Task: estimate the r2SCAN result for tetragonal NbNi15Al4 (P4/mmm).
Answer: average volume of niobium atoms by Bader partitioning 11.8 Å^3, average volume of nickel atoms by Bader partitioning 12.7 Å^3 and average volume of aluminum atoms by Bader partitioning 5.1 Å^3

Q: What does r2SCAN give for monoclinic AgCoSe2 (P2_1/m)?
A: The 400–700 nm absorption cross section per volume of a sphere in water in the small-particle limit is 12 μm²/μm³ and the 700–1350 nm absorption cross section per volume of a sphere in water in the small-particle limit is 2.6 μm²/μm³.

Task: estimate the r2SCAN result for cubic U2Co21B6 (Fm-3m).
Answer: CIE L* 81, CIELAB a* 2, CIE b* 4 and CIE 1976 a,b chroma 4

Task: estimate the r2SCAN result for tetragonal Zr4SiTe2 (I4/mcm).
Answer: tellurium electric field gradient (Vzz) -11.8 ×10²¹ V/m² and Te-site field-gradient asymmetry parameter 0.13